## CaNi4Ga8 (C2/m), Cd incorporated on the Ga sublattice (site 3 of 4), substitution level 1/16
PBEsol results
substitution energy: 0.73 eV

## stannite Cu2HgSiTe4 (I-42m), Pb substituting for Cu, 1 in 10
r2SCAN+rVV10 results
substitution energy: 1.34 eV

## Fr2NaTlCl6 (Fm-3m), Li incorporated on the Na sublattice, substitution level 1/4
rMS-RPBEl results
remark: doubtful: it includes the strain energy of another functional's geometry
substitution energy: 0.36 eV

## Ti3VO8 (P2/m), S incorporated on the O sublattice (site 4 of 4), substitution level 1/32
r2SCAN results
substitution energy: 4.20 eV

## Cu3Sn2Bi (P6_3/mmc), Sb incorporated on the Sn sublattice, substitution level 1/12
r2SCAN+SOC results
substitution energy: -0.03 eV

## SnGeSi6 (Pmm2), C substituting for Ge, 1 in 4
BEEF-vdW results
substitution energy: 1.64 eV

## In3Al3P5Sb (Pm), Sn incorporated on the Al sublattice (site 3 of 3), substitution level 1/6
r2SCAN results
substitution energy: 2.06 eV

## Sc2AlN (P6_3/mmc), Zn incorporated on the Al sublattice, substitution level 1/8
r2SCAN results
substitution energy: 0.56 eV

## V5RuGe2 (P-4m2), Fe incorporated on the Ru sublattice, substitution level 1/4
PBEsol results
substitution energy: 0.46 eV

## ScAgZrSe4 (Imma), Te incorporated on the Se sublattice (next to 1 Ag, 2 Sc and 1 Zr), substitution level 1/32
HSE06 results
substitution energy: 0.85 eV

## In5GaP3Sb3 (P3m1), Se substituting for Sb (site 1 of 3), 1 in 9
SevenNet-l3i5+D3(BJ) (machine-learned potential) results
substitution energy: -0.97 eV

## Sb8Te3 (C2/m), I substituting for Te (6-fold site), 1 in 9
optB86b-vdW results
remark: doubtful: it includes the strain energy of another functional's geometry
substitution energy: -0.14 eV

## Ag3PSe4 (Pmn2_1), Sn incorporated on the P sublattice, substitution level 1/4
r2SCAN results
substitution energy: -0.33 eV

## Ti6IrPd (Pm-3), Ag incorporated on the Ir sublattice, substitution level 1/4
r2SCAN results
substitution energy: 2.25 eV

## HfNiSi2 (P4/nmm), Fe substituting for Ni, 1 in 8
PBEsol results
substitution energy: 0.18 eV

## LiBaAs (P-6m2), Y incorporated on the Ba sublattice, substitution level 1/8
HSE06 results
remark: doubtful: it includes the strain energy of another functional's geometry
substitution energy: 0.75 eV

## TaSnS2Se2 (P-3m1), N substituting for S, 1 in 8
rev-vdW-DF2 results
remark: doubtful
substitution energy: 2.12 eV

## Sc3Ni2Ga (P4/mmm), Cu substituting for Ni, 1 in 8
PBEsol results
substitution energy: 0.41 eV

## magnesium tetraboride (Pnma), Lu incorporated on the Mg sublattice, substitution level 1/8
TPSS results
remark: doubtful: it includes the strain energy of another functional's geometry
substitution energy: -0.99 eV

## FeAl2 (P4/mmm), Ru incorporated on the Fe sublattice, substitution level 1/8
LDA results
remark: doubtful: it includes the strain energy of another functional's geometry
substitution energy: -0.20 eV

## Cd4Zn3S4Se3 (R3m), N incorporated on the S sublattice (site 3 of 4), substitution level 1/12
r2SCAN results
substitution energy: 3.74 eV

## ScZrSnC (P-3m1), Nb incorporated on the Sc sublattice, substitution level 1/8
r2SCAN+SOC results
remark: doubtful: it includes the strain energy of another functional's geometry
substitution energy: 0.34 eV

## Hf2ZrSnSe8 (P3m1), In incorporated on the Sn sublattice, substitution level 1/4
PET-OMat-S+D3(BJ) (machine-learned potential) results
substitution energy: 0.40 eV

## SnGe4Se2Te3 (R3m), Sb incorporated on the Se sublattice (site 1 of 2), substitution level 1/8
HSE06 results
substitution energy: 0.84 eV